Simulation summary

Q: What does r²SCAN give for a neutral missing zinc atom (site 1 of 2) in Pd5 Ta1 Zn4 in P4/mmm, tetragonal (supercell of 40 atoms)?
A: The max. displacement of host atoms is 0.095 Å.

Q: What does PBEsol+DMFT give for a (001) film of Ti2Co (about 10 Å thick ({100} on the underlying cubic axes), with Nb for the outermost Ti)?
A: The largest persistent d-electron local moment in the paramagnet is 0.576 Bohr magnetons, the largest instantaneous d-shell moment m_inst is 1.830 Bohr magnetons and the m*/m_band is 1.546.